DFT results

Within HSE06 hybrid DFT, NbAu3Se2Te2 (space group Cmm2) (on the lattice of Ag3NbSe2Te2) is found to have a lowest optical phonon at the zone centre (negative if imaginary) of 32.74 cm⁻¹. Within DFT (PBEsol), TaNbCuNi (space group P4mm) is found to have a lowest optical phonon at the zone centre (negative if imaginary) of 125.6 cm⁻¹. Within HSE06 hybrid DFT, AlGa4BN6 (space group R3) is found to have a calculated band gap of 4.10 eV. CdSnS3 (space group R-3) was studied in DFT-LDA, where its calculated smallest direct gap equals 0.527 eV. Within HSE06 hybrid DFT, Nb2Cu4TlKS8 (space group Pm) is found to have a calculated band gap of 2.58 eV. When Bi2O3 (β, tetragonal, P-421c) at ambient pressure is measured, the band gap is 2.58 eV. alpha-Bi2O3 (space group P21/c) (at 10 GPa) was studied in DD-RSH-CAM, where its calculated smallest direct gap equals 3.615 eV. Within r2SCAN+D3(BJ), NbTaS3Te (space group P3m1) is found to have an elastic constant C33 of 56.58 GPa, an elastic constant C44 of 5.76 GPa and a Poisson's ratio (Hill average) of 0.301. Within r2SCAN+D3(BJ), AgCuSO4 (space group I-4) is found to have a calculated smallest direct gap of 0.831 eV. HfLiNO (space group P-6m2) was studied in RPA@r2SCAN, where its energy of formation equals -2.24 eV per atom. Within r2SCAN meta-GGA, Hf4InB2P (space group P-6m2) is found to have a volume of 17.6 Å³ per atom. Within r2SCAN+rVV10+SOC, TiWGe2Si2 (space group C2) is found to have a calculated band gap of 0.00 eV. Within PET-OMAD-S (machine-learned potential), ordered In0.5Al0.5Sb (space group P-4m2) (+2% biaxial strain in the (001) plane, other dimensions held) is found to have an energy relative to the unstrained cell of 8.294 meV/atom and a mean in-plane stress, positive in tension of 1.960 GPa. Zr2LaBaO5 (space group P4/mmm) was studied in vdW-DF2 (remark: doubtful: it includes the strain energy of another functional's geometry), where its energy of formation equals -3.35 eV per atom. ZnRh2Pt (space group Cmmm) was studied in DFT (PBEsol), where its bulk modulus equals 246 GPa. Within r2SCAN meta-GGA, Al6PAs2Sb3 (space group P3m1) (remark: without LO-TO splitting) is found to have a top optical phonon of 426 cm⁻¹. Within r2SCAN+rVV10, In2ScN3 (space group P-3m1) (-0.75% biaxial strain in the (0001) plane) is found to have a volume of 12.1 Å³ per atom.